diamond cubic Si [Fd-3m], S on Si's site next to interstitial Ni, charge +2 by r²SCAN (remark: such values missed their lab check; one k-point can split like atoms by about 0.3 eV; the frozen core may make Si's shifts 10 to 20% too large) → initial-state Si 2p binding-energy shift from the perfect crystal (one atom 4.6 Å from the defect's centre) 0.57 eV
4H-silicon carbide, magnesium incorporated on the silicon sublattice next to interstitial carbon, 4H, q = -2, Si site (4 × C at 1.88–1.89 Å) + C site (4 × Si at 1.88–1.90 Å) by r²SCAN (remark: such values missed their lab check; the frozen core may make Si's shifts 10 to 20% too large) → initial-state Si 2p binding-energy shift from the perfect crystal (one atom 2.4 Å from the defect's centre) -1.02 eV, initial-state Si 2p binding-energy shift from the perfect crystal (one atom 2.5 Å from the defect's centre) -1.14 eV, initial-state Si 2p binding-energy shift from the perfect crystal (one atom 2.9 Å from the defect's centre) -1.11 eV, initial-state Si 2p binding-energy shift from the perfect crystal (one atom 3.6 Å from the defect's centre) -0.62 eV, initial-state Si 2p binding-energy shift from the perfect crystal (one atom 3.7 Å from the defect's centre) -0.93 eV, initial-state Si 2p binding-energy shift from the perfect crystal (one atom 3.9 Å from the defect's centre, the lower in value of 2 sorts there) -0.89 eV